According to r²SCAN+rVV10, rhombohedral Ta3SrBa3NaO12 [R-3m] (remark: doubtful: the cell and its end members may not have kept one structure) has an E_mix (ref. NaBa4Ta3O12 and NaSr4Ta3O12, both Im-3m) of 1.968 meV/atom.